Calculated properties

PET-OMAD-S (machine-learned potential) gives PtSi (F-43m, no. 216) a Hill-averaged shear modulus G_H of 7.16 GPa, a polycrystalline Young's modulus (Hill) of 21.11 GPa and an E − E(Pnma) of 414.2 meV per atom.
rSCAN predicts that ordered Cd0.5Zn0.5In2O4 (F-43m, no. 216) has a calculated lowest direct bandgap of 1.720 eV.
As measured, Ni2Ge (Pnma) has a formation enthalpy of -26.3 kcal/mol (298 K). r²SCAN predicts that Ni2Ge (P63/mmc, no. 194) (remark: doubtful: it includes the strain energy of another functional's geometry) has a formation energy of -0.24 eV atom⁻¹.
LAK predicts that 3R-MoSSe (R3m) has a calculated lowest direct bandgap of 1.742 eV.
GGA-PBE gives ordered Sn0.5Si0.5O2 (P63mc, no. 186) an electron band mass of 0.48 m₀.
GGA-PBEsol predicts that InAsAlN3 (P21, no. 4) (remark: without LO-TO splitting) has a maximum zone-center phonon frequency (no LO-TO splitting) of 789 cm^-1.
GGA-PBE predicts that In2NaSr (Fm-3m, no. 225) has a cell volume per atom of 30.6 Å^3/atom.
GGA-PBE predicts that a two-dimensional (2D) nanosheet of ordered Mo0.5W0.5Te2 (in-plane ε_xx = ε_yy = +1.5%) has a calculated lowest direct bandgap of 1.081 eV.
GGA-PBE predicts that CrKRb2F6 (Fm-3m, no. 225) has an electron band mass of 2.57 m₀.
MACE-MPA-0 (machine-learned potential) predicts that Ni2Pd (Immm, no. 71) has a cell volume per atom of 12.5 Å^3/atom.
GGA-PBEsol predicts that Si4Ge2CSn (P3m1, no. 156) (P3m1 site ordering, fraction of unlike pairs = 27%) has a cell volume per atom of 19.7 Å^3/atom.
vdW-DF-cx gives NiCo6Fe2Si3 (I4/mmm, no. 139) ([100] axis strained uniaxially by +1%) a magnetization M of 0.99 Bohr magnetons per atom.
GGA-PBE gives hcp Nb (P63/mmc, no. 194) a DOS within ~0.2 eV of E_F of 1.406 states/eV per atom and an average electron speed at the Fermi level of 4.710 10⁵ m/s.
GGA-PBE gives Tl2As2SnS6 (P-3) (remark: doubtful) a mean high-frequency relative permittivity of 8.162 and a direction-averaged n(0) of 2.857.
GGA-PBEsol predicts that NiPt2TiSi4 (Pm, no. 6) (-1% isotropic strain within the (010) plane) has a longest Ni–X distance (X = first-shell neighbor) of 2.474 Å and a relative change in the (010) interplanar spacing of 1.391 %.
optB88-vdW gives Ta2HfCN2 (P3m1, no. 156) a DOS within ~0.2 eV of E_F of 0.366 states/eV per atom.